When an In atom (neighbours O at 2.10, 2.11, 2.14 and 2.18 Å; nearest metal Zn at 2.81 Å; 2.06 Å from the defect) with the most spin in its sphere at an O vacancy (charge +1; the missing O was bonded to 3 In and 1 Zn; nearest metals Zn at 1.9 Å, In at 2.1 Å, In at 2.4 Å, In at 2.7 Å and Zn at 3.6 Å) in amorphous In-Ga-Zn oxide (In:Ga:Zn = 1:1:2) is calculated with LAK on r2SCAN geometries (remark: not checked against measurements; a learned potential made the glass; it may ionize in a larger cell; the isotropic part lacks core polarization; this form is never the stable one in HSE06), the ¹¹⁵In Fermi contact hyperfine coupling is 3708 MHz, the smallest-magnitude principal value of the ¹¹⁵In hyperfine tensor is 3634 MHz, the principal ¹¹⁵In hyperfine coupling constant of intermediate magnitude is 3638 MHz and the ¹¹⁵In hyperfine coupling tensor principal component (largest in magnitude) is 3852 MHz.
We ran r2SCAN+rVV10 on a tetragonal PbTiO3(001) film (space group P4mm) between two short-circuited SrO-terminated SrRuO3(001) electrodes (17 cation planes thick, ending in TiO2, at -1% biaxial strain, cubic perovskite SrRuO3 strained to fit the film, abrupt single-domain model, planes counted from the interface that the polarization points away from) (remark: not checked against measurements) and found that its Bader charge averaged over the cations in cation plane 1 is 2.31 e, its Bader charge averaged over the cations in cation plane 2 is 1.44 e, its Bader charge averaged over the cations in cation plane 3 is 2.31 e, its Bader charge averaged over the cations in cation plane 4 is 1.44 e, its Bader charge averaged over the cations in cation plane 5 is 2.31 e and its Bader charge averaged over the cations in cation plane 6 is 1.44 e.